Computed values

| Crystal | Space group | Method | Small-sphere absorption in water over the 400–700 nm range [μm²/μm³] | Small-sphere absorption in water over the 700–1350 nm range [μm²/μm³] |
|---|---|---|---|---|
| Sc2Ti3Si4 | P21/c | r²SCAN | 15 | 6.4 |
| As1 Sb1 Sr1 | No. 11 | r2SCAN+rVV10 | 19 | 5.1 |
| Ca2Al2Ge3 | C2/m | r²SCAN | 8.5 | 4.8 |
| La4IrPd | P21/m | r²SCAN | 22 | 5.1 |
| Nb14WPd | Cmmm | r²SCAN | 12 | 3.4 |
| Au2 Sc2 Sn1 | No. 127 | r²SCAN | 15 | 3.9 |
| TiFeCuGa | F-43m | r²SCAN | 12 | 6.2 |
| Ca3 Ga8 Zn3 | No. 71 | r²SCAN | 10 | 4.2 |
| Ag2 Mg8 Ru1 | No. 12 | r²SCAN | 15 | 3.8 |
| Ir2 Pt1 W1 | No. 40 | r²SCAN | 6.6 | 3.5 |
| Al1 Fe1 Mn2 | No. 47 | r²SCAN | 15 | 4.1 |
| Ga3 Ta1 | No. 44 | r²SCAN | 9.2 | 5.6 |
| Pd1 Rh2 S4 | No. 227 | r²SCAN | 13 | 6.8 |
| Y5Ga3 | P4/ncc | r²SCAN | 26 | 4.9 |
| Zr2TaB6 | P6/mmm | r²SCAN | 17 | 6.4 |
| WPdPt | Imm2 | r²SCAN | 8.6 | 3.4 |
| Hf1 P6 Y5 | No. 12 | r²SCAN | 12 | 5.1 |
| Al1 Cu1 Mg1 Pd1 | No. 216 | r²SCAN | 26 | 1.3 |
| ScCu5Al2 | P4/mmm | r²SCAN | 18 | 4.5 |
| Ge6 Ir4 Mg1 | No. 121 | r²SCAN | 8.4 | 5.7 |
| Cu3 Si1 Y3 | No. 12 | r²SCAN | 24 | 6.2 |
| Ag1 Rh2 S4 | No. 227 | r²SCAN | 11 | 4.1 |
| SrZn2Si2 | I4/mmm | r²SCAN | 9.4 | 5.0 |
| Y2Rh2Zn | Immm | r²SCAN | 15 | 6.4 |